Simulation summary

Q: What does DFT-r2SCAN give for mixed-valence perovskite CsAuI3 (+2.4% (100) biaxial strain, out-of-plane dimension fixed)?
A: The calculated band gap is 0.93 eV.
When unstrained CsAuI3 (I4/mmm) is measured, the band gap is 1.31 eV.

Q: What does DFT-r2SCAN give for delafossite AgTaN2 (R-3m, no. 166) (under biaxial strain of +2% in the (0001) plane)?
A: The volume is 13.9 Å³ per atom.

Q: What does DFT-PBEsol give for YAlO3 (R-3c, no. 167) (+2.25% [0001]/[1-100] shear strain)?
A: The mean distance to the nearest neighbour is 1.952 Å, the shortest distance from Y to its first shell of neighbours is 2.226 Å and the longest distance from Y to its first shell of neighbours is 2.236 Å.

Q: What does DFT-r2SCAN give for Ga3SbS4 (I4/mmm, no. 139)?
A: The volume is 19.7 Å³ per atom.

Q: What does PET-MAD-S 1.6 (machine-learned potential) give for Ge5C3 (P-43m, no. 215)?
A: The bulk modulus is 129 GPa.

Task: estimate the DFT-PBEsol result for Mn3Fe3SnGe (P-6m2, no. 187) (P = 2.5 GPa).
Answer: net moment 1.29 μB per atom

Q: What does PBE+U give for Na11Ag3Fe2O9 (P3)?
A: The energy of formation is -1.30 eV per atom.

Q: What does DFT-PBE give for Hf4CN2 (I-4m2, no. 119)?
A: The density of states within about 0.2 eV of the Fermi level is 0.558 states/eV per atom.

Task: estimate the DFT (LDA) result for HgF2 (Fm-3m).
Answer: Poisson's ratio (Hill average) 0.422

Task: estimate the r2SCAN+rVV10 result for CuCdPb2O4 (P4mm, no. 99).
Answer: volume 15.7 Å³ per atom

Q: What does GFN1-xTB (tight binding) give for ordered Sn0.5Ge0.5 (Pmma, no. 51) (+2.25% [100]/[010] shear strain)?
A: The energy relative to the unstrained cell is 0.878 meV/atom and the shear stress is 0.427 GPa.

Task: estimate the optB88-vdW result for hexagonal La2O2S (P-3m1).
Answer: lowest optical phonon at the zone centre (negative if imaginary) 102.5 cm⁻¹